DFT results

| Crystal | Space group | Functional | Result |
|---|---|---|---|
| ordered Al₁.₅Ga₀.₅SbBi | No. 42 | CAM-B3LYP+SOC | softest optical mode frequency at q = 0 (negative if unstable) 66.04 cm-1 |
| PdMo | No. 51 | DFT (LDA) | formation energy per atom -0.07 eV atom⁻¹ |
| Ga₂CuAg | No. 139 | DFT-PBEsol | DOS near E_F (about ±0.2 eV) 0.329 states/eV per atom; average electron speed at the Fermi level 10.44 10⁵ m/s; single-crystal elastic constant C11 131.6 GPa; single-crystal elastic constant C12 90.80 GPa; single-crystal elastic constant C13 82.04 GPa; single-crystal elastic constant C33 142.1 GPa |
| VNb₂Zr₂N₅ | No. 156 | DFT-PBEsol | room-temperature resistivity 30.3 μΩ-cm |